## m-ZrO2(-111), hydroxylated with 4.5 μ2-OH per nm², bearing the product of O-H* + MoO2Br2 → O-MoO2Br* + HBr, reaction MoO2Br* + H2 → MoHO2* + HBr, 1.33 nm² supercell
r2SCAN+rVV10 results
remark: the reference surface relaxed to a lower form
H–Br separation at the saddle point for the bond that forms: 1.74 Å
Mo–H separation at the saddle point for the bond that forms: 1.89 Å
H-H distance at the transition state, for a bond that the reaction breaks: 0.98 Å
dTS(Mo–Br) of the bond cleaved in the reaction: 3.40 Å
lower bound on the saddle-point imaginary frequency: 189 cm-1
zero-point energy correction to the transition-state energy relative to the separated reactants: 0.07 eV